compound & space group & case & functional & remark & lowest normal-mode frequency of a small supercell at tensile strain ε = 22.5% (centre-of-mass translations omitted, negative for an unstable mode) [THz] & lowest normal-mode frequency of a small supercell at tensile strain ε = 25% (centre-of-mass translations omitted, negative for an unstable mode) [THz] & lowest normal-mode frequency of a small supercell at tensile strain ε = 27.5% (centre-of-mass translations omitted, negative for an unstable mode) [THz] & lowest normal-mode frequency of a small supercell at tensile strain ε = 32.5% (centre-of-mass translations omitted, negative for an unstable mode) [THz] \\
\hline
cubic tantalum metal & Im$\bar{3}$m & tensile loading in the [111] direction, uniaxial stress state & r²SCAN & the structure may change to another form before the highest stress; past the first instability in r2SCAN & -1.11 & -1.50 & -1.69 & -1.78 \\